Crystal, System, Theory, Remark, Stable charge across the gap of orthorhombic HfO2 [e]
V_O + F near the interface of o-HfO2(100) on amorphous SiO2, "d = 0.3 Å from interface 1, in the o-HfO2 region", HISS, one site in one model; shallow levels aren't counted, 1